C15 Cr2Nb by r²SCAN+rVV10 => spin moment of Nb 0.00 μB, spin moment of Cr 0.00 μB
NbMn2 (P63/mmc) by PBE0 => spin moment of Nb 0.50 μB, spin moment of Mn 4.00 μB
Co3Nb (P63mc) by optB88-vdW => spin moment of Nb 0.21 μB, spin moment of Co 1.36 μB
niobium iron antimonide half-Heusler by revPBE => spin moment of Nb 0.00 μB, spin moment of Fe 0.00 μB
C15 NbCo2 (Fd-3m) by revPBE => spin moment of Nb 0.04 μB, spin moment of Co 0.35 μB